DFT results

cubic GaP, substitutional copper on the gallium site (Cu_Ga), M_tot = 2 μ_B at q = 0, M_tot = 1 μ_B at q = -1; DD-r²SCAN + one-dimensional multiphonon theory with HSE06 coupling (remark: from an extrapolated curve; other routes probably dominate; such values missed their lab check badly, and real capture can be far faster); direct multiphonon capture cross-section at 300 K (hole capture at charge -1): 3.6e-16 cm²
rutile GeO2 (space group #136), substitutional aluminum on the germanium site neighboring substitutional aluminum on the germanium site (Al_Ge–Al_Ge), lowest-energy configuration for each charge state; HSEsol (remark: the supercell may bias an open shell's anisotropy; not checked against measurements); slope of the formation energy with tensile biaxial strain in the (001) plane (charge 0): -21 meV/%; slope of the formation energy with tensile strain under uniaxial stress along [100] (charge 0): -5 meV/%
C-type Y2O3, substitutional aluminum on the yttrium site neighboring an oxygen self-interstitial (Al_Y–O_i), charge +2, C1 symmetry, local vibrational mode: the highest of 3; r2SCAN meta-GGA (remark: its lab check passed, but had no case like this); isotope shift of the harmonic wavenumber (¹⁸O in place of ¹⁶O at the defect's O): -26.6 cm-1
a single Al adatom at an A step (with a square microfacet) of Ag(111); r²SCAN+rVV10 (remark: this method missed its lab check on metal adatoms; one such structure, met by chance); adsorption energy from the free atom, once it has entered or rearranged the surface: -3.689 eV
cell of 16 CaO formula units in the NaCl structure with 1 Sr substituting for Ca, zero stress, Im-3m, pseudocubic axes a ≤ b ≤ c; r²SCAN+rVV10 (remark: not checked against measurements); lattice constant a: 4.802 Å; lattice constant b: 4.802 Å; lattice constant c: 4.802 Å; volume per formula unit: 27.69 Å³
zinc-blende GaAs (space group F-43m), Mg on Ga's site next to N on As's site, charge -1, C3v symmetry, local vibrational mode: the 3rd highest of 3; RPBE at r²SCAN's lattice; harmonic wavenumber (64-site cell, one k-point): 313 cm-1
bixbyite In2O3, indium–oxygen divacancy (v_In–v_O), In site surrounded by 6 O atoms averaging 2.19 Å away, m_tot(q = +3) = 2 μB, m_tot(q = +2) = 1 μB; HSE06 hybrid DFT (remark: the same atoms are lower as another defect; such barriers missed their lab check, and real ones can be far lower); Marcus capture barrier (electron capture at charge +3): 0.42 eV
amorphous Ga-Zn oxide (Ga:Zn = 1:2), O atom (bonded to 4 Zn; 2.94 Å from the defect) at an O vacancy holding one H (charge +1; as H on metal; the missing O was bonded to 1 Ga and 3 Zn; nearest metals Zn at 1.7 Å, Zn at 2.3 Å, Zn at 2.5 Å, Zn at 2.6 Å and Ga at 3.3 Å); LAK on r²SCAN geometries (remark: such values missed their lab check; a learned potential made the glass; includes a lasting rearrangement of the glass; the sign means little, as η is near 1); quadrupole coupling C_Q of ¹⁷O: 1.41 MHz
YAl3N4 (space group #8), substitutional silver on the aluminum site (Ag_Al), atomically ordered alloy, substitution at the 2a Wyckoff site, 4 neighbouring N atoms, average site–N distance 1.96 Å; r2SCAN meta-GGA; distance from the Ag atom to its nearest neighbour, N (charge -1): 2.25 Å; displacement of the Ag atom from the lattice site (charge -1): 0.07 Å; distance from the Ag atom to its nearest neighbour, N (charge -2): 2.28 Å; displacement of the Ag atom from the lattice site (charge -2): 0.15 Å
TaB2 (space group #191), nickel hopping between interstitial positions; r2SCAN meta-GGA (remark: not checked against measurements; the ideal crystal is unstable in this method; a lower path may be missing); migration barrier (within the (001) plane): 3.17 eV; migration barrier (in all three dimensions): 3.23 eV; solution energy at the highest saddle (against bulk Ni): 7.32 eV; migration barrier as a true interstitial, never resting on a host atom's site: 0.33 eV
2H-MoS2, substitutional oxygen on the sulfur site neighboring substitutional titanium on the molybdenum site (O_S–Ti_Mo), 2H polytype, at the measured lattice, charge -2, Cs symmetry, atom: the defect's O, with 1 Ti and 2 Mo as neighbours; r2SCAN meta-GGA; single-atom (Einstein) wavenumber (stiffest axis, with all other atoms held): 516 cm-1; single-atom (Einstein) wavenumber (middle axis, with all other atoms held): 471 cm-1; single-atom (Einstein) wavenumber (softest axis, with all other atoms held): 441 cm-1
ZnSe (F-43m) with Ga on 6.25% of the Zn sites (1.4×10²¹ cm⁻³), periodic array of neutral dopants, at the undoped r2SCAN lattice, no spin-orbit coupling; r2SCAN meta-GGA (remark: not checked against measurements; its carriers are neither clearly free nor bound); magnetic moment per dopant: 0.87 μB; magnetic moment on Ga: 0.24 μB; magnetic moment on Ga's neighbors: 0.30 μB
amorphous In-Ga-Zn oxide (In:Ga:Zn = 2:1:2), O atom (bonded to 2 In, 1 Ga and 1 Zn; 3.51 Å from the defect) at interstitial H (charge +1; as a hydroxyl; nearest metals Zn at 2.5 Å, In at 2.7 Å, Zn at 2.7 Å, In at 2.8 Å and In at 3.5 Å); r2SCAN meta-GGA (remark: not checked against measurements; a learned potential made the glass; includes a lasting rearrangement of the glass; without the cell's charged background, about 0.2 eV higher per unit of positive charge; with the core hole its sign may differ); initial-state O 1s binding-energy shift (relative to its element's mean in the defect-free film): 0.23 eV; initial-state O 1s binding-energy shift (relative to the same atom without the defect): 0.70 eV
cubic Sc2O3 (space group #206), substitutional fluorine on the oxygen site neighboring substitutional nitrogen on the oxygen site (F_O–N_O), lowest-energy configuration for each charge state; DD-r²SCAN (remark: not checked against measurements); relaxation volume (charge 0): 3.3 Å³; slope of the formation energy with tensile biaxial strain in the (001) plane (charge 0, minimum over orientations): -47 meV/%; slope of the formation energy with tensile biaxial strain in the (001) plane (charge 0, maximum over orientations): -40 meV/%; slope of the formation energy with tensile strain under uniaxial stress along [110] (charge 0, minimum over orientations): -33 meV/%; slope of the formation energy with tensile strain under uniaxial stress along [110] (charge 0, maximum over orientations): -3 meV/%
HfO2/SiO2/Si0.75Ge0.25(001) (channel strained to Si), Si atom (bonded to 1 Cl at 2.08 Å, 2 Ge at 2.34 Å and 1 Si at 2.46 Å; bonded to the added Cl; 0.8 Å into the Si0.75Ge0.25 from the Si0.75Ge0.25/SiO2 interface at the channel's lower face) at a Si dangling bond (backed by two Ge and one Si) with added Cl (charge 0; 0.1 Å into the Si0.75Ge0.25 from the Si0.75Ge0.25/SiO2 interface at the channel's lower face) in a stack; r²SCAN ΔSCF on HSE06 geometries (remark: atoms' shifts narrowly missed their lab check; one small model of the interface; the alloy is an ordered stand-in; the frozen core made Si's shifts 12% too large in test molecules); core-level Si 2p binding-energy shift (relative to the mean line inside the Si0.75Ge0.25 without the defect): 0.76 eV
amorphous mixed oxide of indium, gallium and zinc in the atomic proportions 1:4:1, Ga atom (bonded to 4 O at 1.83 to 1.87 Å), undefected host, quenched structure no. 4; r2SCAN meta-GGA (remark: such values missed their lab check; a learned potential made the glass); quadrupole coupling C_Q of ⁷¹Ga: -10.3 MHz; field-gradient asymmetry η: 0.44
amorphous mixed oxide of indium, gallium and zinc in the atomic proportions 5:1:3, O atom (bonded to 4 In at 2.02 to 2.23 Å), undefected host, quenched structure no. 5; r2SCAN meta-GGA (remark: such values missed their lab check; a learned potential made the glass); quadrupole coupling C_Q of ¹⁷O: -2.30 MHz; field-gradient asymmetry η: 0.44
wurtzite ZnO, substitutional molybdenum on the zinc site (Mo_Zn), M_tot = 0 μ_B at q = +4, M_tot = 1 μ_B at q = +3; r2SCAN meta-GGA (remark: an unsure charge correction; one charge would lose its carrier to a band; such energies were too low in their lab check); vertical emission energy if radiative (electron capture at charge +4): 0.57 eV; vertical photoionization energy (hole release from charge +4): 0.68 eV
low-cristobalite SiO2(101) (single-silanol coverage: 4.9 nm⁻²), band of the bend of OH bonded to Si (mixed with the Si-O stretch of OH bonded to Si; the lower in wavenumber of 2 such; one mode per cell) at the reacting site before the step O-HfCl3* + tBuOH → O-HfCl2(OtBu)* + HCl (earlier: HfCl4 binds at O-H and loses Cl as HCl), in-plane cell area of 1.6 nm²; r²SCAN+rVV10; share of the named motion in the band: 70 %
gas-phase protolysis Ru(dmpd)2 + CH3OH → Ru(CH3O)(dmpd) + Hdmpd, Hdmpd: 2,4-dimethyl-1,3-pentadiene, dmpd: 2,4-dimethylpentadienyl; ωB97M-V//ωB97X-D3(BJ) (remark: this method missed its lab check on transition metals' reaction enthalpies); reaction enthalpy at 298 K: 141.6 kJ/mol; Gibbs energy of reaction at 100 °C and 1 bar: 113.6 kJ/mol; Gibbs energy of reaction at 200 °C and 1 bar: 107.2 kJ/mol; Gibbs energy of reaction at 300 °C and 1 bar: 101.0 kJ/mol; Gibbs energy of reaction at 400 °C and 1 bar: 95.1 kJ/mol
amorphous mixed oxide of indium, gallium and zinc in the atomic proportions 1:1:4, O atom (bonded to 1 Ga and 3 Zn at 1.93 to 2.07 Å), undefected host, quenched structure no. 6; HSE06 on r²SCAN geometries (remark: such values missed their lab check; a learned potential made the glass); quadrupole coupling C_Q of ¹⁷O: 1.77 MHz
BP (F-43m) with Sn replacing 1.56% of the B atoms (6.7×10²⁰ cm⁻³), periodic charge-neutral doping, pristine r2SCAN lattice constants, SOC not included; r2SCAN meta-GGA (remark: the same calculation in HSE06 missed its lab check); calculated change in the band gap on doping (between the host-like band edges): -0.074 eV
gas-phase reaction Ru(dmpd)2 + Si(NH2)4 → Ru(dmpd)(NH2) + Si(NH2)3(CH(C(CH2)(CH3))2), second reactant: a molecular model of an amino group; surface modeled: silicon nitride; dmpd: 2,4-dimethylpentadienyl; transition-state theory with Eckart tunneling on r²SCAN-D4//ωB97X-D3(BJ) (remark: not checked against measurements; another of the model's groups binds in the highest saddle, which may lie too low; a lower saddle may exist); log10 of the rate constant in cm³ molecule⁻¹ s⁻¹ (100 °C, high-pressure limit): -42.7; log10 of the rate constant in cm³ molecule⁻¹ s⁻¹ (200 °C, high-pressure limit): -37.1; log10 of the rate constant in cm³ molecule⁻¹ s⁻¹ (300 °C, high-pressure limit): -33.5; log10 of the rate constant in cm³ molecule⁻¹ s⁻¹ (400 °C, high-pressure limit): -30.9
HfO2 (space group #29), substitutional fluorine on the oxygen site neighboring substitutional yttrium on the hafnium site (F_O–Y_Hf), charge -1, spin 1/2, on the O site with 3 Hf at a mean 2.10 Å, about C1 symmetry, nucleus: F with 2 Hf at 2.16 to 2.20 Å and 1 Y at 2.36 Å, part of the defect, 2.16 Å from the atom with the most spin; HSE06 hybrid DFT (remark: this charge is never the stable one; the electron may be partly the host's own; in a test radical the isotropic part was over 25% off the all-electron value); isotropic ¹⁹F hyperfine coupling a: -3.98 MHz; axial ¹⁹F hyperfine coupling b (A∥ = a + 2b): 3.73 MHz